DFT results

Calculations on Al$_4$GaInN$_6$ (space group Cm, No. 8) with PBE+D3 yield an electron effective mass of 0.26 m_e.
With PBE+D3, we obtain for CuAg$_3$I$_4$ (space group P-43m, No. 215) a highest phonon frequency at q = 0 for the cell used in the calculation of 140.9 1/cm.
Calculations on the SnGe$_3$(11-20) surface (space group P3m1, No. 156) (H-terminated 8.3 Å slab) with DFT-PBEsol yield an ionization energy of 4.64 eV.
With PW91, we obtain for the (100) surface of SnP (space group I4mm) (9.5 Å film) a work function of 4.90 eV.
With DFT-PBE, we obtain for the neutral point defect $\mathrm{V_{Te}}$ in Mg$_4$S$_2$SeTe (space group P3m1, No. 156) (pure-element reservoirs, 32-atom supercell) a ΔE$_f$ of 2.76 eV.
With DFT (r2SCAN), we obtain for the TlSe-type thallium indium diselenide(1 0 1) surface (10.4 Å slab) a computed minimum direct band gap of 1.727 eV. As measured, TlInSe2 (TlSe type, I4/mcm) has a smallest direct gap of 1.36 eV (single crystal, forbidden direct transition, extrapolated to zero pressure, optical absorption).
Calculations on the neutral point defect $\mathrm{V_{Sb}}$ in a sheet of AsSbSTe$_2$ (35-atom simulation cell, biaxially strained in-plane by +1.6%) with DFT (LDA) yield a computed largest energy gap near the Fermi level of 0.825 eV and a computed gap between the highest occupied and lowest unoccupied levels of 0.000 eV.
With r2SCAN+rVV10, we obtain for Ga substituting for Si (next to 3 N and 1 O) in BaSi6N8O (space group Cm) (1 in 12) a net spin magnetization integrated over the cell of 1 μ_B and a maximum local spin moment of 0.171 μ_B.
With DFT (r2SCAN), we obtain for the NiRuGeSi(0 1 0) surface (space group Pmn2$_1$, No. 31) (5.5 Å slab) a work function of 4.77 eV.
Calculations on the point defect $\mathrm{Sb_{Sn}}$ in Sn$_2$TiSe$_6$ (space group P-3m1, No. 164) (1/8 substitution) with PET-OMat-S (machine-learned potential) (remark: doubtful: it includes the strain energy of another functional's geometry) yield an energy of substitution of 0.58 eV.
With DFT (r2SCAN), we obtain for Bi substituting for Se (next to 1 Mo and 2 W) in a sheet of WMoS2Se2 (1 in 12) (remark: doubtful) a conduction band minimum below the vacuum level of 5.68 eV.
With PET-OMat-S (machine-learned potential), we obtain for a neutral Zn interstitial in ScZnInO4 (space group R3m) (28-atom cell, from the pure elements) a ΔE$_f$ of 3.04 eV.
Calculations on Fe$_8$CN (space group Fm-3m, No. 225) with DFT-PBE (remark: doubtful) yield a net spin moment of 1.88 μ_B/atom.
With PBE+D3(BJ), we obtain for the neutral point defect $\mathrm{V_{Sb}}$ (3-fold site) in Sb$_2$STe$_2$ (space group R3m, No. 160) (35-site supercell) a mean outward relaxation of the nearest neighbours around the defect of 0.242 Å and a maximum displacement of a host atom from its unrelaxed position of 0.292 Å.
Calculations on the point defect $\mathrm{Al_{Cd}}$ in CdIn$_2$O$_4$ (cadmium indate) (space group I4$_1$/amd, No. 141) (1/4 substitution) with DFT-PBEsol (remark: doubtful) yield an energy of substitution of -2.95 eV.
With DFT (LDA), we obtain for the NiCoB$_2$(0 1 0) surface (space group Amm2, No. 38) (5.8 Å slab) an electronic DOS in a window of about ±0.2 eV centered on the Fermi energy of 0.695 states/eV per atom.
Calculations on the (11-20) surface of Ga3PAsSb (space group P3m1) (6.1 Å film) with DFT-PBE (remark: doubtful: it includes the strain energy of another functional's geometry) yield a surface formation energy of 0.54 J m-2.
Calculations on C substituting for Ge (site 4 of 4) in GeSi2 (space group Cm) (1 in 12) with DFT-PBE yield an energy of substitution of 1.42 eV.
With RPBE, we obtain for Al6As5P (space group P31m) a computed bandgap energy of 1.86 eV.
Calculations on the Si$_3$Ge$_2$Sn(11-20) surface (space group P3m1, No. 156) (H-terminated 4.0 Å slab) with DFT-PBEsol yield an ionization energy of 4.99 eV.
Calculations on a two-dimensional crystal of P (phosphorus) with r2SCAN+rVV10 yield a conduction band minimum below the vacuum level of 4.27 eV.
With PET-OMat-S (machine-learned potential), we obtain for Ni2GeSi (space group P21/m) (remark: without LO-TO splitting) a highest optical phonon frequency at Γ of 374 1/cm.
Calculations on Si$_6$CN$_7$ (space group Pm, No. 6) (two widely spaced dopants) with DFT (r2SCAN) (remark: doubtful: it includes the strain energy of another functional's geometry) yield a pair interaction energy E$_{int}$ (negative values indicate attraction) of -0.066 eV.
Calculations on the Al$_4$GeO$_8$(0 0 1) surface (space group C2/m, No. 12) (22.7 Å slab) with DFT-PBEsol yield an ionization energy of 6.66 eV.